Computed values

DFT (r2SCAN) run on interstitial Co atom in amorphous hydrogenated silicon nitride, a-SiN:H, containing 20 at.% H, charge +3, Fermi level at the gap centre, ⟨lowest-energy site⟩ averaged over the simulation cells (remark: not checked against measurements; the glass is a bond-switching model; charge or spin leaves the guest in some cells; an electronic state is unsure) finished: E_sol (ref. bulk Co) = 5.88 eV, solution energy relative to a free Co atom = 1.25 eV
CCSD(T) with measured sublimation enthalpies run on reaction Rh(hfac)(CO)2(g) + 15/2 H2O2(g) → Rh(s) + 2 CF2O(g) + 5 CO2(g) + 7 H2O(g) + 2 HF(g), hfac: hexafluoroacetylacetonate finished: heat of reaction at 298 K (ΔH) = -26.20 eV
r²SCAN+rVV10 run on hydroxylated β-Ga2O3(010), with 5.8 terminal OH and 5.8 bridging OH per nm², after replacing 5.8 OH per nm² by F, 1.37 nm² cell (remark: from a provisional projection) finished: mean F-Ga ICOHP for added fluorine bonded to 1 Ga = -6.67 eV, mean F-Ga bond order (ICOBI) for added F bonded to 1 Ga = 0.60
transition-state theory on rev-vdW-DF2//r²SCAN+rVV10 run on bare C54-TiSi2(001), reaction Hf(NO3)4 → HfN3O10* + NO2* (in which further bonds part too), 1.57 nm² cell, gas at 10 Pa (remark: this method missed its lab check on sticking probabilities; a lower, reacted state exists; a structure isn't fully relaxed; an upper limit; includes a rearrangement of the surface; its electronic state is in doubt; no saddle was found; other bonds change too; the slab has a lower form) finished: common logarithm of the net per-site reaction rate in s⁻¹ at 150 °C, competition from other reactions ignored = 4.1, common logarithm of the net per-site reaction rate in s⁻¹ at 250 °C, competition from other reactions ignored = 4.0, common logarithm of the net per-site reaction rate in s⁻¹ at 350 °C, competition from other reactions ignored = 4.0, common logarithm of the net per-site reaction rate in s⁻¹ at 450 °C, competition from other reactions ignored = 4.0
DFT (r2SCAN) run on GaN:Sn (P63mc, [Sn] = 1.2×10²¹ cm⁻³, 2.78% of Ga sites), neutral dopants arranged periodically, fixed undoped r2SCAN cell, without spin-orbit interaction (remark: the same calculation in HSE06 missed its lab check) finished: theoretical ΔE_g on doping (host-like band edges) = -0.122 eV
ωB97M-V//ωB97X-D3(BJ) run on gaseous PdF2, name: palladium difluoride finished: weight of Pd-centered 4d orbitals in the relaxed anion's excess-electron orbital = 72 %, weight of F-centered 2p orbitals in the relaxed anion's excess-electron orbital = 26 %, root-mean-square orbital radius r_rms of the excess electron (relaxed anion) = 1.3 angstrom
scalar-relativistic r²SCAN run on an isolated pair of neutral Ni and Bi atoms, lowest electronic state found finished: ΔE from the lowest to the next-lowest electronic configuration found at R = 1.4 Å = 0.88 eV, ΔE from the lowest to the next-lowest electronic configuration found at R = 1.5 Å = 0.20 eV, ΔE from the lowest to the next-lowest electronic configuration found at R = 1.6 Å = 0.24 eV, ΔE from the lowest to the next-lowest electronic configuration found at R = 1.8 Å = 0.46 eV, ΔE from the lowest to the next-lowest electronic configuration found at R = 2 Å = 0.06 eV, ΔE from the lowest to the next-lowest electronic configuration found at R = 2.2 Å = 0.16 eV
RPBE//rev-vdW-DF2 run on RuO₂ on Ru(101̄5) (remark: the same calculation in rev-vdW-DF2 missed its lab check on binding energies) finished: harmonic Gibbs free energy of adsorption at 10 Pa and 200 °C = -3.79 eV, harmonic Gibbs free energy of adsorption at 10 Pa and 300 °C = -3.51 eV, harmonic Gibbs free energy of adsorption at 10 Pa and 400 °C = -3.24 eV
HSE06-D3(BJ)//r²SCAN+rVV10 run on bare a-HfO₂, (dimethylamino)trimethylsilane adsorbed, 1.19 nm² surface unit cell (remark: not checked against measurements; one patch of a glass that a learned potential made) finished: molecular adsorption energy, E(surface + molecule) − E(surface) − E(molecule) = -1.94 eV
PBE0-D3(BJ)//ωB97X-D3(BJ) run on gas-phase dissociative ionization e⁻ + GeH3(NEt2) → GeH2(NEt2) + H⁺ + 2 e⁻ (remark: not checked against measurements) finished: thermochemical threshold E_th(0 K) = 16.82 eV
DFT (PBEsol) run on Al 5-atom cluster supported on TiN(111) with a complete NH layer occupying the next layer of N sites, no chemical reaction with the support (remark: the same calculation in r2SCAN+rVV10 missed its lab check; an idealized termination) finished: energy of the heaped or upright form less the flat-lying form = -0.94 eV
HSE06 ΔSCF on r²SCAN geometries run on amorphous InGaZnO₄ quenched at 3 K/ps, In atom (neighbours O at 2.06, 2.09, 2.22, 2.23, 2.26 and 2.26 Å; nearest metal Ga at 3.02 Å; 2.8 Å from the defect) at interstitial H (charge +1; as a hydroxyl; nearest metals Ga at 2.5 Å, Zn at 2.7 Å, Zn at 2.7 Å, In at 2.8 Å and Zn at 2.8 Å) (remark: not checked against measurements; a learned potential made the glass; without the cell's charged background, about 0.2 eV higher per unit of positive charge) finished: ΔBE(In 3d) relative to the In mean in the defect-free film = 0.05 eV
PBE0-D3(BJ)//ωB97X-D3(BJ) run on gas-phase dissociative electron attachment e⁻ + Cu(acac)(C2H4) → Cu(C2H4) + acac⁻, acac: acetylacetonato (remark: not checked against measurements) finished: thermochemical threshold E_th(0 K) = 1.96 eV
PBE0-D3(BJ) run on gas-phase reaction ZnMe(NiPr2) → ZnMe + NiPr2 (remark: not checked against measurements) finished: bond dissociation enthalpy, ΔH_298 = 285.6 kJ mol⁻¹, ΔS(298 K, 1 bar) for the reaction = 166 J/(mol K)
DFT (r2SCAN) run on tetragonal SrNb₄O₆ in #123, cell and coordinates from the r²SCAN meta-GGA finished: ρ₀λ product along a (constant mean free path approximation) = 17.7 ×10⁻¹⁶ Ω m², resistivity–mean free path product for transport along c, constant-λ approximation = 475 ×10⁻¹⁶ Ω m², product of bulk resistivity and electron mean free path ρ_0λ (constant λ, conductivity averaged over directions) = 26.1 ×10⁻¹⁶ Ω m²
DFT (r2SCAN) run on Si(111), with one CH3 on each top Si atom, recoil ejection of CH3 from the surface, whole CH₃ group kicked along the outward surface normal, 1 C–Si bond to the surface, group's C atom 0.40 Å below the topmost atom, 1.15 nm² cell, 0 K finished: length of the C-Si bond anchoring it to the surface prior to recoil = 1.90 angstrom, mean C-H bond length within the group (before the kick) = 1.09 Å, total Bader charge of the group before recoil = -0.66 e, net Bader charge of the kicked carbon atom prior to recoil = -0.71 e